1. zinc-blende gallium(III) arsenide (F-43m), arsenic-on-gallium antisite defect complexed with hydrogen at an interstitial site, charge -1, atom: As with 3 Ga at 2.41 Å and 1 As at 2.96 Å, 3.0 Å from the defect: HSE06 ΔSCF on r²SCAN geometries (remark: such values missed their lab check; one k-point can split like atoms by about 0.3 eV) As 3d XPS chemical shift relative to the defect-free host -0.92 eV